First-principles data

In1 Mn2 Ni9 (space group P4/mmm) was studied in r²SCAN, where its ε″ (interband, 3 eV) equals 14 and its ε″ (interband, 5 eV) equals 7.3.
Within r²SCAN, Al3 Ge2 K1 O9 (space group P6₃/mmc) is found to have an in-plane (ab) hole effective mass of 4.5 mₑ and a mh* along c of 10 mₑ.
Na3(NO3)(SO4)·H2O (space group P21/m) was studied in r²SCAN+rVV10, where its ΔE_hull equals 4 meV/atom, its cohesive energy equals 4.08 eV/atom and its crystallographic density Dx equals 2.28 g/cm³. As measured, it has a density of 2.2 g/cm³ (darapskite, monoclinic, single crystal).
Within r²SCAN+U shifted to the HSE06 gap, C4 Ca1 Co3 O12 (space group P1) is found to have a zero-frequency electronic refractive index of 1.75, an optical dielectric constant of 3.05, a refractive index at 589 nm of 1.77, a double refraction at long wavelengths of 0.198, a 589 nm birefringence of 0.210 and an Abbe coefficient of 47.
Li1 Mo2 Np1 O8 (space group C2) was studied in r²SCAN, where its magnetic moment equals 0.00 Bohr magnetons per atom.
La2NiSn (space group Pnma) was studied in r²SCAN, where its volume per atom equals 28.2 A^3/atom.
Within r²SCAN, Li4 O6 Os1 Tc1 (space group C2) is found to have a calculated Eg of 0.64 eV.
Within r²SCAN, Al1 Au1 Ce1 (space group Pnma) is found to have a volume per atom of 22.4 A^3/atom.
NaGa2PaCl8 (space group P2/m) was studied in r²SCAN+rVV10 shifted to the HSE06 gap, where its zero-frequency electronic refractive index equals 1.93, its optical dielectric constant equals 3.74, its refractive index at 589 nm equals 2.31, its double refraction at long wavelengths equals 0.095, its 589 nm birefringence equals 0.411 and its direct absorption edge (α = 1 μm⁻¹) equals 2.11 eV.
Al1 Fe5 (space group Cmmm) was studied in r²SCAN, where its crystallographic density Dx equals 7.05 g/cm³.
Within r²SCAN+rVV10, Cs1 Fe1 La1 S3 (space group P2₁/m) is found to have a Fe–S nearest-neighbor distance of 2.28 angstrom, a La–S nearest-neighbor distance of 2.85 angstrom and a Cs–S nearest-neighbor distance of 3.51 angstrom.
Within HSE06, Mg1 Sb2 Zr1 (space group P3̄m1) is found to have a calculated fundamental gap including spin–orbit effects of 0.00 eV.
Within r²SCAN, Nb3V2Rh (space group Cmmm) is found to have an EFG Vzz (Rh) of -2.82 ×10²¹ V/m² and an asymmetry parameter of the electric field gradient at Rh of 0.74.
La1 Sc4 (space group I4/m) was studied in r²SCAN, where its magnitude of the Sc quadrupole coupling constant equals 11.4 MHz and its highest zero-field quadrupole resonance frequency of the Sc nuclei equals 2.43 MHz.
Ag2 Cl8 Rb1 Te1 (space group P1̄) was studied in HSE06, where its calculated smallest valence-to-conduction band separation at the same k-point equals 0.24 eV and its calculated fundamental gap including spin–orbit effects equals 0.25 eV.
ordered Na₀.₅Li₀.₅YbF₄ (space group Cmcm) was studied in r²SCAN, where its average Bader charge of Na equals 0.91 e, its average Bader charge of Li equals 0.92 e, its average Bader charge of Yb equals 2.36 e and its average Bader charge of F equals -0.82 e.
C8H15NO6 (space group P21) was studied in r²SCAN+rVV10, where its average electron effective mass equals 13.00 mₑ.
Ti2TaCu (space group P4/mmm) was studied in r²SCAN, where its EFG Vzz (Ti) equals -0.58 ×10²¹ V/m², its asymmetry parameter of the electric field gradient at Ti equals 0.00, its magnitude of the Ti quadrupole coupling constant equals 3.45 MHz, its highest zero-field quadrupole resonance frequency of the Ti nuclei equals 0.739 MHz, its EFG Vzz (Ta) equals -9.39 ×10²¹ V/m² and its asymmetry parameter of the electric field gradient at Ta equals 0.00.
Au2 Cs2 Te4 Ti1 (space group C222) was studied in r²SCAN+rVV10, where its EFG Vzz (Cs) equals -4.60 ×10²¹ V/m², its asymmetry parameter of the electric field gradient at Cs equals 0.20, its magnitude of the Cs quadrupole coupling constant equals 0.381 MHz, its highest zero-field quadrupole resonance frequency of the Cs nuclei equals 0.081 MHz, its EFG Vzz (Ti) equals -0.95 ×10²¹ V/m² and its asymmetry parameter of the electric field gradient at Ti equals 0.04.
Within r²SCAN, ordered SrIn₀.₈Al₀.₂ (space group P4/mmm) is found to have a ΔEf of -0.45 eV/atom.
Within r²SCAN, ordered Ba₀.₇₅Ca₀.₂₅Pd₂ (space group R3m) is found to have a Ba 5d partial density of states at the Fermi level per eV per Ba atom of 0.32, a Ca 3d partial density of states at the Fermi level per eV per Ca atom of 0.11 and a Pd 4d partial density of states at the Fermi level per eV per Pd atom of 0.14.
Within r²SCAN+rVV10, Ca2TeBr2 (space group P-3m1) is found to have an in-plane (ab) hole effective mass of 0.73 mₑ.
Within r²SCAN, Al1 Co1 Cu14 (space group Amm2) is found to have a cobalt 3d occupation number per atom of 7.9, an occupied Co 3d band center relative to the Fermi level of -2.18 eV, a copper 3d occupation number per atom of 9.8, an occupied Cu 3d band center relative to the Fermi level of -3.11 eV, an aluminum 3p occupation number per atom of 2.8 and an occupied Al 3p band center relative to the Fermi level of -4.24 eV.
Ag3 Y2 (space group I4/mmm) was studied in r²SCAN, where its wavelength at the reflectance minimum equals 440 nm and its reflectivity at the dip wavelength equals 40 %.